First-principles data

DFT-r2SCAN gives W2C in P-31m (+1.5% biaxial strain in the (0001) plane) a volume of 12.7 Å^3/atom.
DFT-PBE predicts that Sr3Ti2SnO9 in P4/mmm, #123 (uniaxially strained by -0.8% along [001]) (remark: doubtful) has a hole eff. mass (directional harmonic avg.) of 1.151 m0.